According to HSE06@PBE, Al₅As₄Sb in Cm, #8 has a calculated widest gap near the Fermi level of 1.283 eV and a calculated gap between filled and empty levels of 1.283 eV.